r²SCAN+rVV10 run on AgLaOS(001) on top of Ca4Bi2O(001) finished: work of separation = 1.13 J/m², shortest distance across = 2.76 Å, interface dipole = -0.116 eV
HSE06+SOC run on junction between Mg0.1875Zn0.8125O and Mg0.375Zn0.625O on a (0001) ZnO substrate (remark: this method failed a lab check: barrier for holes) finished: hole barrier from the first layer into the second = 0.221 eV